gas-phase dissociative ionization e⁻ + SiBr(NMe2)3 → SiBr(NMe2)2 + NMe2⁺ + 2 e⁻ / B2GP-PLYP-D3(BJ)//ωB97X-D3(BJ) (remark: not checked against measurements; a ground state's spin is unsure; the ion is taken intact, though it has a lower isomer) / thermochemical threshold at 0 K 12.95 eV